Within GGA-PBEsol, tetragonal Al1 Au2 Mg1 in P4/mmm, No. 123 is found to have a lowest optical phonon at the zone centre (negative if imaginary) of 43.50 cm⁻¹. cubic Li1 Ni1 Pb1 Sc1 in F-43m, No. 216 was studied in mBEEF, where its formation energy equals -0.53 eV per atom. Within evGW0@PBEsol, monoclinic Hf1 Pt4 S10 in C2/m, No. 12 is found to have a theoretical smallest direct gap of 1.758 eV. cubic In1 Ir1 Mg1 Zr1 in F-43m, No. 216 was studied in EV93, where its hole mass (harmonic mean over directions) equals 0.579 m_e. BN in F-43m (+3.6% uniaxial strain along [001], other dimensions held) was studied in r²SCAN, where its energy relative to the unstrained cell equals 19.07 meV/atom and its uniaxial stress, positive in tension equals 28.48 GPa. tetragonal Lu1 Ni2 Si2 in I4/mmm, No. 139 was studied in HSE03+SOC, where its volume equals 14.4 Å³ per atom. Within PET-MAD-S 1.6 (machine-learned potential), La2C2N4ClF in Pm is found to have a shear modulus (Hill average) of 32.58 GPa, a Young's modulus (Hill average) of 85.44 GPa, a highest zone-centre vibration of the computed cell of 2013 cm⁻¹, a Poisson's ratio (Hill average) of 0.311, a longitudinal speed of sound in a polycrystal of 5.158 km/s and a transverse speed of sound in a polycrystal of 2.700 km/s. Within BEEF-vdW, tetragonal As1 Ga2 In1 P2 in I-4m2, No. 119 (+2.4% biaxial strain in the (001) plane) is found to have an energy relative to the unstrained cell of 8.141 meV/atom and a mean in-plane stress, positive in tension of 2.269 GPa. Zn5HgS2Te4 in P3m1 was studied in PET-OMat-S (machine-learned potential), where its bulk modulus equals 45 GPa. Within HSE06, rhombohedral In2 S1 Sc2 in R-3m, No. 166 (-1.5% uniaxial strain along [11-20]) is found to have a volume of 22.3 Å³ per atom. monoclinic Ca1 Se4 Sr1 in C2, No. 5 was studied in LDA, where its volume equals 25.4 Å³ per atom. trigonal C1 Ge4 Sn1 in P3m1, No. 156 was studied in LDA (remark: without LO-TO splitting), where its highest zone-center phonon equals 631 cm⁻¹.